crystal  symmetry  system  functional  result
CdHg3Zn3Te7  R3m  neutral Hg-on-Zn antisite (site 3 of 3), 42-atom cell  HSE06  mean outward NN displacement Δr around the defect 0.133 Å; max. displacement of host atoms 0.142 Å
Zr2PtGe2  P4/mbm  neutral Pt-on-Ge antisite, 30-atom cell, from the pure elements  PBEsol  formation enthalpy -0.28 eV